Within Tersoff (force field), ordered Ge<sub>0.125</sub>Si<sub>0.875</sub> (space group R3m, no. 160) (uniaxially strained by +1.5% along [0001]) is found to have a strain energy E<sub>s</sub> of 2.346 meV atom⁻¹ and an axial stress under uniaxial loading (tensile positive) of 2.465 GPa.
lithium hexafluoroplatinate(IV) (Li<sub>2</sub>PtF<sub>6</sub>) (space group P4<sub>2</sub>/mnm, no. 136) (under biaxial strain of +1% in the (001) plane) was studied in GGA-PBEsol, where its strain energy E<sub>s</sub> equals 0.168 meV atom⁻¹ and its average in-plane normal stress (+ tensile, − compressive) equals 1.004 GPa.